{"compound": "Sc2Pd2In", "space_group": "Immm", "method": "r2SCAN", "per-atom electron population of the occupied In(5p) states": 2.7, "normalized first moment of the occupied In 5p projected density of states about E_F [eV]": -2.58}
{"compound": "orthorhombic NiPt2Sr2", "space_group": "Immm", "method": "r2SCAN", "E_f [eV atom⁻¹]": -0.66}
{"compound": "orthorhombic MgSnY", "space_group": "Pnma", "method": "r2SCAN", "density of states at the Fermi energy including spin-orbit interaction [per eV per atom]": 0.45}
{"compound": "tetragonal CuIn8Sr2", "space_group": "P4/mmm", "method": "r2SCAN", "average volume of strontium atoms by Bader partitioning [Å3]": 18.9, "average volume of copper atoms by Bader partitioning [Å3]": 17.4, "average volume of indium atoms by Bader partitioning [Å3]": 28.8}
{"compound": "triclinic C12H9N3O2S", "space_group": "P-1", "method": "r2SCAN+rVV10", "volume [Å³/atom]": 10.1}
{"compound": "BaSeCl", "space_group": "Immm", "method": "r2SCAN+rVV10", "theoretical minimum direct band gap [eV]": 1.91}
{"compound": "monoclinic AgO6SiTe", "space_group": "C2/c", "method": "r2SCAN", "EFG tensor eigenvalue V_zz for Ag [×10²¹ V/m²]": -14.3, "quadrupole asymmetry parameter for silver": 0.23, "EFG tensor eigenvalue V_zz for Si [×10²¹ V/m²]": -2.04, "quadrupole asymmetry parameter for silicon": 0.31, "EFG tensor eigenvalue V_zz for Te [×10²¹ V/m²]": 7.86, "quadrupole asymmetry parameter for tellurium": 0.12}
{"compound": "ThCr2Si2-type Ir2Si2Yb", "method": "r2SCAN", "E_f [eV atom⁻¹]": -1.11}
{"compound": "C13H18BrClO3", "space_group": "P21", "method": "r2SCAN+rVV10", "E_f [eV atom⁻¹]": -0.27}
{"compound": "Y3MgRu2", "space_group": "P4/mmm", "method": "r2SCAN", "average Y Bader charge [e]": 1.41, "average Mg Bader charge [e]": -0.35, "average Ru Bader charge [e]": -1.94}
{"compound": "Sc6ZrIn3", "space_group": "P21/m", "method": "r2SCAN", "per-atom electron population of the occupied Sc(3d) states": 1.8, "normalized first moment of the occupied Sc 3d projected density of states about E_F [eV]": -1.15, "per-atom electron population of the occupied Zr(4d) states": 3.2, "normalized first moment of the occupied Zr 4d projected density of states about E_F [eV]": -1.01, "per-atom electron population of the occupied In(5s) states": 1.2, "normalized first moment of the occupied In 5s projected density of states about E_F [eV]": -5.83}
{"compound": "orthorhombic Pd6ScY5", "space_group": "Immm", "method": "r2SCAN", "spectral width of the hyperbolic regime [eV]": 0.00, "average imaginary part of the interband relative permittivity (800–2500 nm)": 8.5}
{"compound": "tetragonal AlFe6Sn", "space_group": "P4/mmm", "method": "r2SCAN", "magnetic moment [μ_B/atom]": 1.90}
{"compound": "orthorhombic NPtTa3", "space_group": "Cmcm", "method": "r2SCAN", "E_f [eV atom⁻¹]": -0.84}
{"compound": "monoclinic BaSb2Se4", "space_group": "P2_1/c", "method": "r2SCAN+rVV10", "average volume of barium atoms by Bader partitioning [Å3]": 27.4, "average volume of antimony atoms by Bader partitioning [Å3]": 24.3, "average volume of selenium atoms by Bader partitioning [Å3]": 32.7}
{"compound": "rhombohedral MnO8S2Sr", "space_group": "R-3", "method": "r2SCAN+U", "average Sr Bader charge [e]": 1.73, "average Mn Bader charge [e]": 1.65, "average S Bader charge [e]": 4.07, "average O Bader charge [e]": -1.44}
{"compound": "hexagonal SbSi3Zr5", "space_group": "P6_3/mcm", "method": "r2SCAN", "Im ε_inter at ħω = 3 eV": 15, "Im ε_inter at ħω = 5 eV": 12}
{"compound": "hexagonal C2GaSbZr4", "space_group": "P-6m2", "method": "r2SCAN", "reflectivity for light of wavelength 450 nm [%]": 41, "reflectivity for light of wavelength 550 nm [%]": 47, "reflectivity for light of wavelength 633 nm [%]": 55, "reflectivity for light of wavelength 650 nm [%]": 55}
{"compound": "tetragonal Cl3Cs2K5O2", "space_group": "I4/mmm", "method": "r2SCAN+rVV10", "electron mass m* in the basal (ab) plane [m_e]": 0.44, "electron effective mass along [001] [m_e]": 0.51}
{"compound": "monoclinic La8Ni2Rh", "space_group": "C2/m", "method": "r2SCAN", "theoretical E_gap [eV]": 0.00}
{"compound": "cubic CMg2SSc6", "space_group": "Fm-3m", "method": "r2SCAN", "volume [Å³/atom]": 21.4}
{"compound": "BiScCl6", "space_group": "C2", "method": "r2SCAN+rVV10", "E_hull [meV per atom]": 15, "E_coh [eV atom⁻¹]": 3.68, "calculated density [g cm⁻³]": 3.42, "formation energy per atom including spin-orbit coupling [eV atom⁻¹]": -1.800}
{"compound": "Y8Ge3CTe4", "space_group": "R-3m", "method": "r2SCAN+rVV10", "theoretical E_gap [eV]": 0.00}
{"compound": "rhombohedral Er3Na4PrS8", "space_group": "R-3m", "method": "r2SCAN", "volume [Å³/atom]": 22.8}